Simulation summary

## Ba4SbTe2Br (No. 139)
HSE06 results
cell volume per atom: 43.1 Å^3/atom

## MgHg2Te3 (magnesium mercury telluride) (No. 9)
PBEsol+D3(BJ) results
m_h* (harmonic average over directions): 0.105 m₀

## LaCuIn intermetallic (No. 157), In-site Sn, sublattice concentration 1/9
r2SCAN+SOC results
density of states N(E) averaged over approximately E_F ± 0.4 eV: 0.592 states/eV per atom

## Y5Sc4In4 intermetallic (No. 87), (1 0 1) slab, 13.2 Å thick
PBEsol results
surface energy per unit area: 1.33 J/m2